HSE06-D3(BJ)//r²SCAN+rVV10 gives the ligand transfer F* + SnCl4 → Cl* + SnFCl3, which hands Cl to a top In atom (originally bonded to 3 O and 3 F) on fluorinated bixbyite In2O3(111), with 3.4 F per nm² (1.78 nm² cell) (remark: not checked against measurements) a net reaction energy including product desorption, relative to the separated reactants of -0.15 eV, a reaction energy before product desorption, relative to the separated reactants of -1.57 eV and a desorption energy of the product molecule of 1.43 eV. rev-vdW-DF2 predicts that CH2C(C)O* → CHC(C)O* + H* on Al/Ru-terminated RuAl(110) (remark: not checked against measurements) has a ΔrE for separately adsorbed species of 0.42 eV. rev-vdW-DF2 gives the reaction SiH2N(CH3)2* → N(CH3)2* + SiH2* on Co/Si-terminated CoSi2(110) (remark: not checked against measurements) a ΔrE for separately adsorbed species of -0.25 eV. r²SCAN+rVV10 gives the etch step F(g) → F (on its neighbour Ge), with none of the surface's bonds parted, though Ge-Ge is stretched to 3.0 Å (the first reaction of F• near the Si-Ge back bond of (*Ge)2(*GeF)SiF) on Si0.5Ge0.5(100)-(2×1), with one F on each dimer atom (near the site: one Ge atom starts bonded to Si at 2.38, Ge at 2.44, Ge at 2.45, Ge at 2.45 Å, 1.22 nm² cell) (remark: not checked against measurements; its electronic state is in doubt; one random arrangement of the alloy) a ΔE from the separated reactants to the product of -2.86 eV. RPBE//rev-vdW-DF2 predicts that CH2NH* → CHNH* + H* on Al/Cu-terminated θ-CuAl2(101) (remark: not checked against measurements) has a ΔrE for separately adsorbed species of 0.40 eV. RPBE//rev-vdW-DF2 predicts that the reaction AlH(Cp)* → AlH* + (Cp)* on Al-terminated NiAl(100) (remark: this method puts whole depositions too far uphill; an adsorbate's ring lies on the surface, and has nearly left its metal) has a ΔrE for separately adsorbed species of -0.92 eV. rev-vdW-DF2 predicts that the reaction SiCl3OCH(CH3)2* → SiCl2OCH(CH3)2* + Cl* on Si/Ti-terminated Ti5Si3(0001) (remark: not checked against measurements; the program warned about an electronic state) has a ΔrE for separately adsorbed species of -2.31 eV. RPBE//r²SCAN+rVV10 gives the etch step (*Si)2(*SiBr)SiBr + F(g) → (*Si)2SiBrF + *SiBr• (F• breaking the Si-Si dimer bond) on Si(100)-(2×1):Br with one Br on each dimer atom (1.18 nm² cell) (remark: not checked against measurements; other bonds change too) a ΔE from the separated reactants to the product of -2.55 eV. rev-vdW-DF2//r²SCAN+rVV10 predicts that the reaction F* + H* → HF(g) (recombinative desorption) at an adatom and the nearest rest atom (Ge-F and Sn-H) on otherwise clean Ge(111)-2×2 with adatoms (1.66 nm² cell) (remark: not checked against measurements) has a reaction energy to the separated products of 0.46 eV, a reaction energy to the adsorbed products, before desorption of 0.26 eV and a desorption energy E_des (gaseous product) of 0.20 eV. RPBE//rev-vdW-DF2 gives the reaction HCOOH* → HCOO* + H* on Rh(211) precovered with 1.7 acac per nm² (1.78 nm² cell, acac: acetylacetonate) (remark: not checked against measurements) a ΔrE for separately adsorbed species of -0.87 eV. r²SCAN+rVV10//rev-vdW-DF2 predicts that loss of one H from adsorbed SiHOC(CH3)(CHC(CH3)(O)) to adsorbed SiOC(CH3)(CHC(CH3)(O)) plus adsorbed H on Sc/Si-terminated ScSi(010) in the c < a < b setting (remark: not checked against measurements) has a ΔrE for separately adsorbed species of 0.05 eV. optB88-vdW//rev-vdW-DF2 gives the reaction SiH2Cl2* → SiHCl2* + H* on Ni-terminated δ-Ni2Si(100) (axes b < a < c) precovered with 2.9 PF3 per nm² (1.05 nm² cell) (remark: not checked against measurements; the layer rearranges into a higher form than its reference, and a lower one may exist; it may split as it lands) a ΔrE for separately adsorbed species of -0.29 eV.